Computed values

H_i in amorphous InGaZnO4 generated with a cooling rate of 3 K/ps, mean over samples
functional: HISS + transition-state theory with r2SCAN prefactors
remark: a learned potential made the glass; the activation energy is too high, to judge by measurements
lg(D / cm² s⁻¹) at 100 °C, Fermi level at EC, with trapping at charge -1: -19.0
lg(D / cm² s⁻¹) at 200 °C, Fermi level at EC, with trapping at charge -1: -15.3
lg(D / cm² s⁻¹) at 300 °C, Fermi level at EC, with trapping at charge -1: -12.9
lg(D / cm² s⁻¹) at 400 °C, Fermi level at EC, with trapping at charge -1: -11.1

α-cristobalite SiO2(101) with 4.9 single silanols per nm², N atom (in C8H19N2OW; bonded to C and W; one of 2 alike) of the adsorbed product of the step O-W(NtBu)2(NMe2)* + H2O → O-W(NtBu)2(OH)* + HNMe2 (earlier: W(NtBu)2(NMe2)2 binds at O-H and loses NMe2 as HNMe2), coverage 0.61 per nm²
functional: PBEsol ΔSCF on r2SCAN+rVV10 geometries
remark: its lab check passed, but had no case like this; the product may have lower forms
N 1s binding energy (referenced to the vacuum level of the adsorbate-free surface, calibrated to one measured line): 402.82 eV